Computed values

| Formula | Space group | Case | Theory | Remark | Result |
|---|---|---|---|---|---|
| tetragonal CaY$_8$(110) | I4/mmm | 15.0 Å thick film | r²SCAN | - | electron work function 2.75 eV |
| orthorhombic Mg$_3$Ga$_2$Al(010) | Ibam | 14.2 Å thick film | r²SCAN | doubtful | electron work function 3.49 eV |
| tetragonal MnFe$_2$Co$_9$ | P4/mmm | nickel atom occupying an iron lattice site, with 25% nickel | r2SCAN+rVV10 | - | electronic density of states near the Fermi level (within about 0.4 eV) 0.715 states/eV per atom; near-E$_F$ spin polarization -62.76 %; total magnetic moment per cell 49.01 Bohr magnetons; highest spin magnetic moment among all atomic sites 3.617 Bohr magnetons |
| monoclinic Ca$_6$SeTe$_5$ | C2/m | - | r²SCAN | - | mean atomic volume 31.4 A^3/atom |